We ran r2SCAN+rVV10 on Sn(NMe2)4 adsorbed on α-cristobalite SiO2(101) with 4.9 Si-CH3 per nm² (molecular adsorption, coverage 0.61 nm⁻²) (remark: not checked against measurements; at best metastable, as a reacted form is lower in r2SCAN+rVV10) and found that its E<sub>slab</sub>+ads − E<sub>slab</sub> − E<sub>ads</sub>,free is -0.58 eV.
When Si-substituted Hf<sub>0.5</sub>Zr<sub>0.5</sub>O<sub>2</sub> with the tetragonal P42/nmc structure and an Si cation fraction of 6.25% (film constrained in plane to the (111) net of the polar phase, biaxially strained by 0%, own lowest-energy orientation, alloy modeled by one Hf<sub>15</sub>Zr<sub>15</sub>Si<sub>2</sub>O<sub>64</sub> SQS) is calculated with r2SCAN+rVV10 (remark: the tetragonal cell is distorted, and is tetragonal only on average), the average QTAIM atomic charge of Si is 3.31 e, the average QTAIM atomic charge of Hf is 2.73 e, the average QTAIM atomic charge of Zr is 2.70 e and the average QTAIM atomic charge of O is -1.38 e.
When B at the Σ7 (0001) twist grain boundary in hcp Ru (areal solute density 1/1.33 nm⁻²) is calculated with r²SCAN (remark: only its sign was checked against measurements), the ΔW<sub>sep</sub> per solute atom (Rice-Wang), solute at the most stable site of either fracture surface, negative for embrittlement is 0.18 eV and the Δ(2γ_int), solute at its most stable site on either fracture surface is 0.02 J m-2.
We ran scalar-relativistic r2SCAN on a free pair of neutral aluminum and phosphorus atoms (most stable electronic state found) and found that its energy of the highest occupied orbital at an internuclear distance of 0.9 Å is -6.78 eV, its energy of the highest occupied orbital at an internuclear distance of 1 Å is -6.74 eV, its energy of the highest occupied orbital at an internuclear distance of 1.1 Å is -6.77 eV, its energy of the highest occupied orbital at an internuclear distance of 1.2 Å is -6.87 eV, its energy of the highest occupied orbital at an internuclear distance of 1.3 Å is -7.02 eV and its energy of the highest occupied orbital at an internuclear distance of 1.4 Å is -6.72 eV.
We ran LAK on r2SCAN geometries on an O atom (bonded to 2 In and 1 Ga; 2.73 Å from the defect) at interstitial H (charge -1; as H on metal; nearest metals In at 1.8 Å, Zn at 2.0 Å, In at 2.2 Å, In at 2.7 Å and Zn at 2.8 Å) in am-InGaZnO<sub>4</sub> (remark: such values missed their lab check; a learned potential made the glass; usually not the lowest form at this charge) and found that its ¹⁷O quadrupole coupling constant (C_Q) is 4.95 MHz.
When B3-type GaN with cation-site occupancies of 4.17% Mg and 4.17% Zr (relaxed lattice parameters and positions (zero stress), one Ga<sub>44</sub>Mg<sub>2</sub>Zr<sub>2</sub>N<sub>48</sub> SQS, no configurational averaging) is calculated with GGA-PBEsol (remark: the same calculation in HSE06 missed its lab check), the calculated bandgap energy (counting any defect levels) is 1.48 eV.
When Pca2₁ HfO<sub>2</sub> with Gd on 3.12% and Nb on 3.12% of the cation sites (zero external stress, one special quasi-random Hf<sub>30</sub>GdNbO<sub>64</sub> cell, domain-wall-free switching with interchange of the spacer and polar layers) is calculated with LDA (remark: not checked against measurements; another path to the same state is lower), the barrier height for polarization switching is 128.5 meV per formula unit.
When the first transition state in the aqueous cleavage of the Si-O bond of Si(CH3)3-OSi(OH)3 (a cluster model of a silylated oxide or low-k film) by OH⁻ (3 further explicit waters, etchant at 1 mol/L, associative path; at this point: Si-O forms) is calculated with B3LYP-D4/C-PCM, the Si–O(leaving group) distance is 1.759 Å, the imaginary-mode frequency ν<sub>i</sub> (magnitude) is 133 1/cm, the bond-forming Si–O distance is 2.420 Å and the angle between the forming bond and the leaving-group bond is 173 °.
When a suspended (111)-oriented film, 1.82 nm in thickness, of cubic Mo (#229) (thickness 20 ML, temperature 300 K, current direction [10-1]) is calculated with r²SCAN (remark: not checked against measurements), the ballistic Landauer conductance per unit width at μ − E<sub>F</sub> = -0.2 eV is 12.3 G₀/nm, the ballistic Landauer conductance per unit width at μ − E<sub>F</sub> = -0.1 eV is 8.63 G₀/nm, the ballistic Landauer conductance per unit width at μ − E<sub>F</sub> = +0.1 eV is 10.4 G₀/nm and the ballistic Landauer conductance per unit width at μ − E<sub>F</sub> = +0.2 eV is 10.8 G₀/nm.
We ran RPBE//rev-vdW-DF2 on adsorbed Zn(C<sub>2</sub>H<sub>5</sub>) on Cu(111) (remark: the same calculation in rev-vdW-DF2 missed its lab check) and found that its reaction energy of formation from solid zinc, gaseous CH<sub>4</sub> and gaseous H<sub>2</sub> is 1.37 eV.
When a Ga atom (neighbours O at 1.81, 1.84 and 1.91 Å; nearest metal Ga at 3.04 Å; 1.77 Å from the defect) with the most spin in its sphere at an O vacancy (charge +1; the missing O was bonded to 1 In and 2 Ga; nearest metals Ga at 1.8 Å, Ga at 2.0 Å, In at 2.3 Å, Ga at 3.4 Å and Zn at 3.6 Å) in amorphous indium gallium zinc oxide with an atomic ratio of In:Ga:Zn = 2:3:1 is calculated with HSE06 on r2SCAN geometries (remark: a learned potential made the glass; this form is never the stable one in HSE06), the s-orbital spin population in the atom's PAW sphere is 0.103 electrons, the α minus β p-electron population in the atom's PAW sphere is 0.100 electrons and the on-site d spin population (PAW sphere) is 0.008 electrons.
We ran scalar-relativistic MP2 on an isolated pair of neutral Ca and Ga atoms (lowest electronic state found, spin-unrestricted) (remark: unlike r2SCAN's) and found that its number of excess majority-spin electrons at a distance of 1 Å is 1, its number of excess majority-spin electrons at a distance of 1.6 Å is 3 and its number of excess majority-spin electrons at a distance of 2.6 Å is 1.
We ran r2SCAN+rVV10 on rs-Al<sub>0.67</sub>Sc<sub>0.33</sub>N doped with 12.5 cat.% Zn and compensated by V_N on 4.17% of the N sites (relaxed lattice parameters and positions (zero stress), one Al<sub>26</sub>Sc<sub>16</sub>Zn<sub>6</sub>N<sub>46</sub> SQS, no configurational averaging) and found that its effective coordination number (ECN) of N is 5.6 and its d<sub>mean</sub>(N), bond length is 2.095 Å.
We ran r²SCAN on Cl at the Ir(111)/N-terminated wurtzite AlN(000-1) coincidence interface (0.77 nm² of interface per solute atom, surface cell ratio 4:3, relative rotation 30°, residual AlN strain 1% / 1%) (remark: this method missed its lab check; an idealized interface, with no sites tried inside the AlN) and found that its Rice-Wang embrittlement energy per solute atom, signed negative for embrittlers and positive for cohesion enhancers, solute ending up on the Ir fracture surface is -4.18 eV and its ΔW<sub>sep</sub> per unit area, solute staying with the Ir slab on separation is -0.87 J m-2.
When a (100) slab in vacuum with 6 cation layers cleaved from bulk θ-Al<sub>2</sub>O<sub>3</sub> (space group C2/m) (indexing cell 11.8 × 2.9 × 5.6 Å, surface cell 2×1, HF coverage per face: 3 per 33 Å²) is calculated with r2SCAN on r2SCAN+rVV10 geometries (remark: not checked against measurements), the surface energy γ (mean of both faces, relative to the crystal and free HF at 0 K) is -0.74 J m-2, the energy above the bulk α polymorph (corundum, R-3c) plus free HF at 0 K is -70.8 meV per cation, the energy of the crystal that it was cut from relative to the bulk α (corundum, R-3c) phase is 54.6 meV per cation and the mean HF uptake energy per molecule, relative to the adsorbate-free film (negative if downhill) is -1.042 eV.
When the formation of MoH(BH<sub>2</sub>O)Cl<sub>4</sub> from MoOCl<sub>4</sub> and BH<sub>3</sub> via gas-phase addition is calculated with CCSD(T)//ωB97X-D3(BJ) (remark: not checked against measurements; a species has a lower, rearranged form), the 298 K reaction enthalpy is -20.0 kJ mol⁻¹.
We ran r2SCAN+rVV10 on the band of the Si-H stretch of SiH bonded to C and two Si (one mode per cell) at the reacting site after the step SiH4(g) → SiH3* + H* (at the two atoms of one dimer (bare Si and bare C)) on bare Si(001)-2×1 (2.4 nm² per periodic cell) (remark: the structure has an imaginary mode, so may not be a minimum; the product may have lower forms) and found that its d<sub>avg</sub> of the bonds involved in the stretching mode is 1.490 Å and its interatomic force constant along the bond axis, from the Cartesian Hessian is 16.2 eV/Å².
When an O atom (bonded to 1 Ga and 3 Zn; 1.67 Å from the defect) at an O vacancy holding two H (charge +2; as one H on metal and a hydroxyl; the missing O was bonded to 1 Ga and 3 Zn; nearest metals Ga at 1.7 Å, Zn at 2.0 Å, Zn at 2.1 Å, Zn at 2.4 Å and Ga at 3.3 Å) in amorphous indium gallium zinc oxide with an atomic ratio of In:Ga:Zn = 1:3:6 is calculated with r²SCAN (remark: such values missed their lab check; a learned potential made the glass; includes a lasting rearrangement of the glass), the ¹⁷O quadrupole coupling constant (C_Q) is -2.25 MHz and the quadrupolar asymmetry is 0.35.
When B on Mg's site next to Ti on Mg's site in MgO (Fm-3m) (charge +2, C1 but nearly Cs symmetry, local vibrational mode: the 3rd highest of 4, mostly of atoms other than the defect's B) is calculated with r²SCAN (remark: its lab check passed, but had no case like this), the change in harmonic wavenumber when the defect's boron-11 atom is replaced by boron-10 is 2.3 1/cm.
When a Ni dopant on a Ta site (NiTa) in trigonal Ta<sub>2</sub>C (#164) is calculated with RPBE on r2SCAN geometries (remark: not checked against measurements), the solution energy of Ni relative to bulk Ni and bulk Ta is 2.68 eV.
When the vacancy–Ag complex (VTi–AgTi) in rock salt TiN (lowest-energy structure on the migration pathway) is calculated with RPBE (remark: a rival form or path lies close; not checked against measurements), the defect relaxation volume is 4.4 Å3.
When rhombohedral RbGa<sub>7</sub> (#166) (r²SCAN geometry) is calculated with r2SCAN with spin–orbit coupling, the ⟨v<sub>F</sub>⟩ is 6.22 ×10⁵ m/s.
We ran r²SCAN on an O atom (bonded to 1 In, 1 Ga and 2 Zn; 3.13 Å from the defect) at interstitial H (charge -1; as a hydroxyl; nearest metals Zn at 2.3 Å, Zn at 2.3 Å, Ga at 2.5 Å, Ga at 2.8 Å and In at 3.0 Å) in amorphous indium gallium zinc oxide with an atomic ratio of In:Ga:Zn = 1:1:2 (remark: not checked against measurements; a learned potential made the glass; metals trap two of the electrons, and in HSE06 such forms are almost never as stable as charge +1; without the cell's charged background, about 0.2 eV higher per unit of positive charge; with the core hole its sign may differ) and found that its initial-state O 1s core-level binding energy shift relative to the O average in the defect-free film is -0.01 eV and its O 1s binding energy shift without final-state effects, relative to the same atom in the absence of the defect is -0.13 eV.
We ran rev-vdW-DF2 on the decomposition of surface-bound SiH<sub>3</sub>SiH<sub>2</sub>SiH<sub>2</sub> to surface-bound SiH<sub>3</sub>SiH<sub>2</sub> and SiH<sub>2</sub> on silicon-terminated Mo<sub>5</sub>Si<sub>3</sub>(110) and found that its length of the breaking Si-Si bond at the TS is 3.24 Å, its transition-state imaginary-mode wavenumber with immobile slab atoms, sign dropped is 17 1/cm, its net adsorbate charge at the transition state from Bader analysis is -0.55 e and its ZPE(TS) − ZPE(reactant state) is -0.01 eV.